r2SCAN run on orthorhombic GaZn2Ca6 (Immm) finished: mean Bader atomic volume of calcium = 19.5 Å³, mean Bader atomic volume of zinc = 47.8 Å³, mean Bader atomic volume of gallium = 59.9 Å³
r2SCAN+SOC run on tetragonal Fe2LaGeSi (I4mm) finished: m_orb(Fe) for M ∥ c = 0.074 μ_B, m_orb(Si) for M ∥ c = -0.002 μ_B, La orbital moment for magnetization along the a axis = -0.011 μ_B, Fe orbital moment for magnetization along the a axis = 0.079 μ_B, Si orbital moment for magnetization along the a axis = -0.002 μ_B
r2SCAN with HSE06 band edges run on PtIn2/Ga2AsSb(001) (remark: this method failed its lab check) finished: electron Schottky barrier = 0.23 eV, hole Schottky barrier = 0.18 eV
r2SCAN with HSE06 band edges run on tetragonal ordered Hf0.5Ti0.5O2 (I4_1/a), substitutional aluminum impurity at the hafnium site (Al_Hf), in the growth that favours it most finished: formation energy with the Fermi level at midgap = 0.98 eV
r2SCAN+SOC run on Hf3VS8 (C2/m) finished: anisotropy constant K = 0.075 MJ/m³, magnetocrystalline anisotropy (MCA) = 0.12 meV per magnetic atom
r2SCAN+rVV10 run on monoclinic RhBa6O2 (C2/m) finished: electronic density of states at the Fermi level N(EF) = 0.43 per eV per atom, band-structure Sommerfeld coefficient γ_band = 9.00 mJ/(mol K²)
r2SCAN+SOC run on tetragonal NiCoFeMo (I-4m2) finished: Ni orbital moment for magnetization along the a axis = 0.015 μ_B
r2SCAN run on LaIrAuSn2 (P4/nmm), 193Ir Mössbauer spectrum finished: Ir quadrupole splitting = 0.09 mm/s
r2SCAN run on monoclinic AuBa2Si2 (C2/m) finished: Vzz at the Au nucleus = 47.8 ×10²¹ V/m², Au-site field-gradient asymmetry parameter = 0.12, magnitude of the Au quadrupole coupling constant = 632 MHz, highest NQR transition frequency for Au = 317 MHz
r2SCAN+rVV10 run on I-42d CdGeAs2(100) on P6322 SrTa4O11(11-20) finished: work of separation = 0.75 J m-2, interface dipole = 0.43 eV
r2SCAN+U run on VFeO3 (R-3c), disordered solid solution finished: total spin moment per atom = 0.00 μ_B/atom
r2SCAN run on YPtSn4 (Cmcm) finished: Vzz at the Pt nucleus = 4.85 ×10²¹ V/m², Pt-site field-gradient asymmetry parameter = 0.96